Computed values

We ran HSE on the (010) surface of Fe₃B (No. 62) (9.8 Å slab) (remark: doubtful: it includes the strain energy of another functional's geometry) and found that its surface formation energy is 2.42 J/m².
We ran GGA-PBEsol on the (001) surface of Mg₅Pt₆Al (No. 71) (12.4 Å slab) and found that its surface formation energy is 1.59 J/m².
When the (001) surface of LuPO₄ (No. 88) (11.0 Å slab) is calculated with HISS (remark: doubtful: it includes the strain energy of another functional's geometry), the surface formation energy is 0.84 J/m².
When the (001) surface of Pt2Cu5 (C2/c) (13.6 Å film) is calculated with PET-OMat-S (machine-learned potential), the surface formation energy is 1.86 J/m².
We ran GGA-PBEsol on the (001) surface of ScNiGa₂ (No. 63) (12.8 Å slab) and found that its surface formation energy is 1.91 J/m².
We ran HSE on the (110) surface of MnRh2Al (Fm-3m) (6.3 Å film) (remark: doubtful: it includes the strain energy of another functional's geometry) and found that its surface formation energy is 2.06 J/m².
When the (100) surface of Ag₂CuPS₄ (No. 82) (11.1 Å slab) is calculated with GGA-PBEsol, the surface formation energy is 0.42 J/m².
We ran r²SCAN on the (10-10) surface of MAX-phase V₂GaC (7.5 Å slab) and found that its surface formation energy is 3.09 J/m².
We ran HSE on the (110) surface of MgLa2Zn (Fm-3m) (8.0 Å film) (remark: doubtful: it includes the strain energy of another functional's geometry) and found that its surface formation energy is 0.77 J/m².
We ran CHGNet 0.3.0 (machine-learned potential) on the (110) surface of wolframite-type FeMoO₄ (10.7 Å slab) and found that its surface formation energy is 0.85 J/m².
We ran PET-OMat-S (machine-learned potential) on the (110) surface of Nb5Se4 (I4/m) (7.0 Å film) and found that its surface formation energy is 0.51 J/m².
When the (100) surface of K₂PtH₄ (No. 136) (13.9 Å slab) is calculated with HSE, the surface formation energy is 0.22 J/m².
When the (100) surface of TiRhPtZn (No. 119) (6.0 Å slab) is calculated with HISS (remark: doubtful: it includes the strain energy of another functional's geometry), the surface formation energy is 2.51 J/m².
We ran HSE on the (001) surface of RbInPo (No. 63) (8.3 Å slab) (remark: doubtful: it includes the strain energy of another functional's geometry) and found that its surface formation energy is 0.26 J/m².
We ran LDA on the (010) surface of BaZn₂Sb₂ (No. 62) (9.0 Å slab) (remark: doubtful: it includes the strain energy of another functional's geometry) and found that its surface formation energy is 0.71 J/m².
When the (100) surface of BaIn₂Ga₂ (No. 139) (7.1 Å slab) is calculated with r²SCAN, the surface formation energy is 0.68 J/m².